Calculated properties

When nickel-site platinum (site 4 of 7) in Fe₃Co₂Ni₇ (space group Pmm2) (7.14% Pt) is calculated with PBEsol, the lattice constant a is 3.505 Å, the lattice constant b is 3.518 Å, the lattice constant c is 10.52 Å, the mean distance from the doped site to its 12 nearest neighbours is 2.526 Å and the change in volume per atom is 2.118 %. We ran LDA on ordered Sr₀.₆Ca₀.₄O (space group C2/m) and found that its lattice constant a is 11.55 Å, its lattice constant b is 3.485 Å and its lattice constant c is 8.564 Å. When Cu substituting for Ni (next to 2 Fe and 10 Ni) in Ni3Fe (space group Cmmm) (16.7% Cu) is calculated with PBEsol, the lattice constant a is 4.964 Å, the lattice constant b is 6.962 Å, the lattice constant c is 2.479 Å, the mean distance from the doped site to its 12 nearest neighbours is 2.474 Å and the change in volume per atom is 1.060 %. We ran PBE+D3(BJ) on SnPtTe4 (space group P2/m) and found that its lattice constant a is 5.382 Å, its lattice constant b is 4.144 Å and its lattice constant c is 7.262 Å. When platinum-site zinc in MnP-type platinum silicide (6.25% Zn) is calculated with LDA, the lattice constant a is 5.559 Å, the lattice constant b is 3.598 Å, the lattice constant c is 5.905 Å, the mean distance from the doped site to its 10 nearest neighbours is 2.642 Å and the change in volume per atom is 0.028 %. When Ti₂NO (space group R-3m) is calculated with PBEsol, the lattice constant a is 2.985 Å and the lattice constant c is 14.78 Å. We ran PBE on gallium-site tin in ordered Ga₀.₅Al₀.₅ (space group R-3m) (6.25% Sn) and found that its lattice constant a is 2.934 Å, its lattice constant c is 14.36 Å, its mean distance from the doped site to its 12 nearest neighbours is 3.007 Å and its change in volume per atom is 1.207 %. When aluminum-site silicon in ordered Ga₀.₇₅Al₀.₂₅P (space group R3m) (1 in 4) is calculated with PBEsol, the lattice constant a is 3.847 Å, the lattice constant c is 37.44 Å, the mean distance from the doped site to its 4 nearest neighbours is 2.296 Å and the change in volume per atom is -0.945 %. When yttrium-site lanthanum (site 1 of 3) in Y₃LuO₆ (space group R3) (1 in 9) is calculated with PBE, the lattice constant a is 5.793 Å, the lattice constant c is 15.13 Å, the mean distance from the doped site to its 6 nearest neighbours is 2.446 Å and the change in volume per atom is 1.383 %. When BaSnHf₂O₆ (space group Amm2) is calculated with PBE, the lattice constant a is 8.332 Å, the lattice constant b is 5.894 Å, the lattice constant c is 5.984 Å, the density is 8.014 g/cm³, the mean distance to the nearest neighbour is 2.150 Å and the mean distance from Sn to its nearest neighbour is 2.198 Å. We ran r2SCAN on SnSi₃CGe₃ (space group Pmm2) and found that its lattice constant a is 3.759 Å, its lattice constant b is 7.710 Å and its lattice constant c is 5.349 Å. We ran PBE on zinc-site aluminum (site 1 of 2) in ordered Mg₀.₅Zn₀.₅O (space group C2/m) (1 in 9) and found that its lattice constant a is 13.32 Å, its lattice constant b is 3.046 Å, its lattice constant c is 6.057 Å, its mean distance from the doped site to its 6 nearest neighbours is 1.994 Å and its change in volume per atom is 0.721 %. We ran LDA on aluminum-site lead (site 3 of 3) in ordered Ga₀.₂₅Al₀.₇₅As (space group R3m) (1 in 12) and found that its lattice constant a is 4.019 Å, its lattice constant c is 39.24 Å, its mean distance from the doped site to its 4 nearest neighbours is 2.691 Å and its change in volume per atom is 2.527 %. When Al₂Ga₂PAs₃ (space group Pm) is calculated with PBEsol, the lattice constant a is 5.608 Å, the lattice constant b is 3.971 Å and the lattice constant c is 7.951 Å. We ran r2SCAN on Sc₂TaNbO₈ (space group Immm) and found that its lattice constant a is 6.257 Å, its lattice constant b is 6.670 Å, its lattice constant c is 6.862 Å, its density is 5.702 g/cm³, its mean distance to the nearest neighbour is 1.996 Å and its shortest distance between two atoms is 1.950 Å. When ordered W₀.₅Mo₀.₅Te₂ (space group P2₁/m) is calculated with r2SCAN+D3(BJ), the lattice constant a is 6.296 Å, the lattice constant b is 3.498 Å, the lattice constant c is 14.13 Å, the density is 8.442 g/cm³, the mean distance to the nearest neighbour is 2.738 Å and the β of the conventional cell is 92.73 °. We ran PBEsol on PtNi₂Al₃ (space group Cmmm) and found that its lattice constant a is 4.131 Å, its lattice constant b is 12.33 Å, its lattice constant c is 2.995 Å, its density is 8.564 g/cm³, its mean distance to the nearest neighbour is 2.504 Å and its shortest distance between two atoms is 2.489 Å. When RuCuAl₄ (space group I422) is calculated with PBE, the lattice constant a is 5.999 Å, the lattice constant c is 5.171 Å, the density is 4.863 g/cm³, the mean distance to the nearest neighbour is 2.569 Å and the shortest distance between two atoms is 2.569 Å. We ran PBEsol on In₂Al₂PSb₃ (space group P3m1) and found that its lattice constant a is 4.360 Å and its lattice constant c is 14.34 Å. When PNbS₄ (space group I-4) is calculated with PBEsol, the lattice constant a is 5.629 Å and the lattice constant c is 9.256 Å. When aluminum-site zinc in ordered AlP₀.₅Sb₀.₅ (space group P-4m2) (1 in 16) is calculated with PBEsol, the lattice constant a is 4.064 Å, the lattice constant c is 5.900 Å, the mean distance from the doped site to its 4 nearest neighbours is 2.496 Å and the change in volume per atom is -0.507 %. We ran PBEsol on MgGaN (space group P4/nmm) and found that its lattice constant a is 3.167 Å and its lattice constant c is 7.451 Å. When nitrogen-site silicon in Li₅NCl₂ (space group R-3m) (1 in 4) is calculated with r2SCAN, the lattice constant a is 3.750 Å, the lattice constant c is 29.35 Å, the mean distance from the doped site to its 8 nearest neighbours is 2.404 Å and the change in volume per atom is 10.08 %. We ran PBEsol on niobium-site tantalum in delta′-niobium nitride (5.56% Ta) and found that its lattice constant a is 2.958 Å, its lattice constant c is 5.512 Å, its mean distance from the doped site to its 6 nearest neighbours is 2.180 Å and its change in volume per atom is 0.002 %.